| crystal | space group | method | remark | result |
|---|---|---|---|---|
| NiMg₄O₅ | C2/c | DFT-r2SCAN | - | largest atomic moment 1.61 μB; magnetisation 0.00 T; lead of parallel spins over the best other order -44 meV per magnetic atom |
| Ni₃₀BaN₆ | Cmmm | DFT-r2SCAN | the magnetic order is undecided | largest atomic moment 0.84 μB; magnetisation 0.32 T; size of the spin polarisation at Fermi level 63 %; lead of parallel spins over the best other order 0.0 meV per magnetic atom |
| NiKBO₃ | P2₁3 | r2SCAN+U | - | largest atomic moment 1.69 μB; magnetisation 0.00 T; lead of parallel spins over the best other order -65 meV per magnetic atom |
| Fe3Co4Ga | P4/mmm | DFT-r2SCAN | - | largest atomic moment 3.07 μB; magnetisation 1.90 T; size of the spin polarisation at Fermi level 80 %; lead of parallel spins over the best other order 241 meV per magnetic atom |
| ZnBa₃O | Cmcm | DFT-r2SCAN | - | largest atomic moment 0.21 μB; magnetisation 0.00 T; size of the spin polarisation at Fermi level 0.00 %; lead of parallel spins over the best other order -28 meV per magnetic atom |
| Al₄Ga₂MnTa | P4/mmm | DFT-r2SCAN | - | largest atomic moment 2.68 μB; magnetisation 0.19 T; size of the spin polarisation at Fermi level 49 %; lead of parallel spins over the best other order 10 meV per magnetic atom |
| V₂LaSr₂O₇ | P2₁/m | DFT-r2SCAN | - | largest atomic moment 1.16 μB; magnetisation 0.00 T; size of the spin polarisation at Fermi level 0.00 %; lead of parallel spins over the best other order -19 meV per magnetic atom |
| FeLi₂O₂ | C2/m | r2SCAN+U | - | largest atomic moment 3.37 μB; magnetisation 0.00 T; lead of parallel spins over the best other order -2 meV per magnetic atom |
| Bi₆ThTcO₃₂N₈ | Cm | r2SCAN+rVV10 | the magnetic order is undecided | largest atomic moment 3.48 μB; magnetisation 0.09 T; lead of parallel spins over the best other order 0.0 meV per magnetic atom |
| Mn8Ir9Au5Al4 | Cmmm | DFT-r2SCAN | - | largest atomic moment 3.92 μB; magnetisation 0.00 T; size of the spin polarisation at Fermi level 1 %; lead of parallel spins over the best other order -107 meV per magnetic atom |
| CuLa₂SiI | P6₃/mmc | DFT-r2SCAN | the magnetic order is undecided | largest atomic moment 0.20 μB; magnetisation 0.00 T; size of the spin polarisation at Fermi level 0.00 %; lead of parallel spins over the best other order -4 meV per magnetic atom |
| Ir₅ULa₁₂O₃₆ | P1̄ | DFT-r2SCAN | - | largest atomic moment 1.12 μB; magnetisation 0.04 T; lead of parallel spins over the best other order -15 meV per magnetic atom |